1. ordered Hf0.5Zr0.5O2 in Pc, substitutional antimony on the hafnium site (Sb_Hf), polar orthorhombic phase, Hf and Zr in alternate (001) planes, charge 0, spin 1/2, about C1 symmetry, nucleus: Zr with 7 O at 2.05 to 2.31 Å, 3.6 Å from the atom with the most spin: PBEsol on HSE06 geometries (remark: this charge is never the stable one; the isotropic part is numerically unsure by about 3 MHz; the isotropic part lacks core polarization) ⁹¹Zr isotropic hyperfine coupling constant 3.19 MHz
2. baddeleyite (zirconia), hydrogen–tantalum complex (H_i–Ta_Zr), charge +1, spin 1/2, about C1 symmetry, nucleus: Zr with 7 O at 2.05 to 2.26 Å, 3.54 Å from the atom with the most spin: r2SCAN on HSE06 geometries (remark: hardly checked against measurements for such a metal; this charge is never the stable one; the isotropic part is numerically unsure by about 3 MHz; the isotropic part lacks core polarization; in a test radical the isotropic part was over 25% off the all-electron value) ⁹¹Zr isotropic hyperfine coupling constant -4.74 MHz